Q: What does hybrid DFT (HSE06) give for Be2Cu3Ga3Hg2Te10 [No. 5]?
A: The calculated smallest valence-to-conduction band separation at the same k-point is 1.35 eV and the calculated band gap with SOC is 1.11 eV.

Task: estimate the hybrid DFT (HSE06) result for B1 BaO.
Answer: calculated smallest valence-to-conduction band separation at the same k-point 3.32 eV
When it is measured, the smallest direct gap is 3.98 eV (NaCl type, single crystal, 2 K, direct gap at X point).